Ca9In4 (I4/m) by PET-OMat-S (machine-learned potential) -> formation enthalpy -0.34 eV atom⁻¹
GaAl2Co3Mn3Ta3 (Imm2, orthorhombic) by MACE-MPA-0 (machine-learned potential) -> formation enthalpy -0.35 eV atom⁻¹